Calculated properties

| Compound | Symmetry | Case | Theory | Remark | Change in the rigid work of separation per W atom (from the pure crystal's) [eV] | Peak traction (in rigid separation, estimated at r2SCAN's peak opening) [GPa] | Relative change in the peak traction (from the pure crystal's, estimated at r2SCAN's peak opening) [%] |
|---|---|---|---|---|---|---|---|
| cubic aluminum (Al) | Fm-3m, #225 | (111) cleavage with W replacing Al atoms at the fracture plane, W coverage 3.63 atoms nm⁻² or 1 per 4 primitive 1×1 cells, no net cell charge, cleavage through a 2.30 Å interlayer gap | r2SCAN+rVV10 on r2SCAN geometries | not checked against measurements | 0.82 | 17.4 | 24.6 |